Computed values

ordered InP<sub>0.5</sub>As<sub>0.25</sub>Sb<sub>0.25</sub> in Cm by PBEsol -> energy of formation -0.15 eV per atom
β-Ge3N4 in P63/m, started as P63/m by PBEsol -> energy of formation -0.14 eV per atom [experiment: Ge3N4 (phase not stated): formation enthalpy = -65.3 kJ/mol (298 K)]
InB<sub>6</sub>Sb<sub>7</sub> in R3m by PET-OMat-S (machine-learned potential) -> energy of formation 0.39 eV per atom
alpha-cesium chloride in Pm-3m, (001) biaxial strain, ε<sub>∥</sub> = +1.5%, ε<sub>⊥</sub> = 0 by HSE06 -> computed smallest direct gap 6.503 eV [experiment: unstrained CsCl (Pm-3m): band gap = 8.1 eV]
ordered Cd<sub>0.625</sub>Zn<sub>0.375</sub>Te in Cm by Stillinger-Weber (force field) -> volume 31.8 Å³ per atom
indium in P6/mmm by PBEsol -> density 7.232 g/cm³, mean distance to the nearest neighbour 3.050 Å, lattice constant a 3.159 Å, lattice constant c 3.050 Å, mean distance from the In site to its 6 nearest neighbours 3.123 Å [experiment: In (distorted ccp, I4/mmm): density = 7.31 g/cm³]
LaFe<sub>3</sub>Pb<sub>2</sub> in P6/mmm, 3 GPa by PBEsol -> net moment 1.02 μB per atom
ZrMo<sub>2</sub>NbN<sub>4</sub> in Cmmm, cell parameters taken from ZrTi<sub>2</sub>NbN<sub>4</sub> by LDA (VWN) -> density of states within about 0.2 eV of the Fermi level 0.573 states/eV per atom
RbMnBi in P4/nmm by LAK -> volume 35.7 Å³ per atom
rocksalt lead selenide, biaxial ε<sub>∥</sub> = +1.6%, (001) plane by PW91 -> mean electron mass 0.14 electron masses [experiment: unstrained PbSe (Fm-3m): electron mass = 0.07 m_e (300 K)]
ordered W<sub>0.5</sub>Mo<sub>0.5</sub>SSe in Pm, biaxial ε<sub>∥</sub> = -4.5%, (001) plane by GFN1-xTB (tight binding) (remark: doubtful: it relaxed to a cell whose proportions differ from the given one's by over 8%) -> lowest optical phonon at the zone centre (negative if imaginary) 117.6 cm⁻¹
EuPd2As2 in P4/mmm by PBE -> volume 19.9 Å³ per atom